First-principles data

## MoWGe4 [P4/mmm], (1 1 0) surface, 4.7 Å slab
PET-OMAD-S (machine-learned potential) results
surface energy σ: 1.65 J/m^2

## AlCrZnS4 [Imma], point defect Si_Al, site fraction 1/4
DFT-LDA results
cell spin magnetic moment: 11 μ_B
max. atomic spin moment ms: 2.655 μ_B

## In4AgAu15 [P4/mmm], neutral point defect Au_In (site 1 of 2), 40 atoms per supercell
DFT (r2SCAN) results
average DOS within approximately ±0.4 eV of the Fermi level: 0.303 states/eV per atom

## RbKAu2 [Amm2], (010) surface, 4.7 Å film
DFT (PBEsol) results
surface energy σ: 0.27 J/m^2

## PtAg, (110) film, about 8 Å thick ({100} on the underlying cubic axes), with Cd for the outermost Ag
hybrid DFT (HSE06) results
calculated E_gap: 0.00 eV

## VSi2 [P3_212], point defect Pb_V, site fraction 1/9
DFT-LDA results
remark: doubtful: it includes the strain energy of another functional's geometry
substitutional energy: 6.76 eV

## HfNb3C2N2 [Cm], (010) surface, 7.7 Å film
r²SCAN+SOC results
remark: doubtful: it includes the strain energy of another functional's geometry
surface energy σ: 3.04 J/m^2

## Ru2Ti3 [P4/mmm], (1 0 1) surface, 6.0 Å slab
HSEsol results
remark: doubtful: it includes the strain energy of another functional's geometry
surface energy σ: 3.06 J/m^2

## CrMo4 [I4/m], (1 1 0) surface, 4.9 Å slab
hybrid DFT (HSE06) results
calculated E_gap: 0.00 eV

## Hf2ZrTiIr8Zn4 [Imm2]
DFT (r2SCAN) results
ΔHf: -0.72 eV per atom

## Ti2Pd3 [Cmcm], (010) surface, 9.4 Å film
DFT (PBEsol) results
average nearest-neighbor distance ⟨dNN⟩: 2.586 Å
slab thickness between the outermost nuclei: 7.054 Å
closest atom–atom distance: 2.556 Å

## AgPdSrBa [F-43m], neutral point defect V_Ba, 32-site supercell, all Δμ = 0 relative to the elemental phases
hybrid DFT (HSE06) results
remark: doubtful: it includes the strain energy of another functional's geometry
formation energy: 1.59 eV